DFT results

crystal  system  method  remark  vacuum-level shift upon adsorption (vs. the adsorbate-free surface) [eV]
amorphous Al2O3 with 7.2 OH per nm²  adsorbed product of the step O-H* + SiMe3(NMe2) → O-SiMe3* + HNMe2, coverage 0.90 per nm²  r2SCAN on r2SCAN+rVV10 geometries  one small patch, and a learned potential made the glass; the surface is metastable, as it has a lower form; the product may have lower forms  0.04